Simulation summary

Ta2O5 (Cmmm), (010) surface, 19.7 Å film
functional: DFT (PBE)
CBM depth below vacuum: 4.61 eV
expt.: Ta2O5 (phase not stated): electron affinity 3.3 eV

TaWSi4, (010) film, about 8 Å thick ({001} on the underlying tetragonal axes), with As for the outermost Si
functional: DFT (PBEsol)
remark: doubtful
near-Fermi-level density of states (DOS, window half-width ≈ 0.2 eV): 0.443 states/eV per atom